Q: What does r2SCAN+rVV10 give for wurtzite GaN alloyed with Zn and Hf at 8.33% and 8.33% of the cation sites, respectively ((0001) film, equibiaxial strain -2%, one SQS realization, cell contents Ga40Zn4Hf4N48)?
A: The mean Born effective charge of Ga (perpendicular to c) is 2.64 e, the mean Born effective charge of Ga (along c) is 2.79 e, the mean Born effective charge of Zn (perpendicular to c) is 1.86 e, the mean Born effective charge of Zn (along c) is 2.08 e, the mean Born effective charge of Hf (perpendicular to c) is 3.55 e and the mean Born effective charge of Hf (along c) is 4.01 e.